Computed values

Formula, Space group, Functional, Total magnetic moment per atom [μB/atom]
Ti15Ca8SiO40, "Cm, No. 8", r²SCANh, 0.00
AlZn2Ti, "P4/mmm, No. 123", r²SCAN, 0.00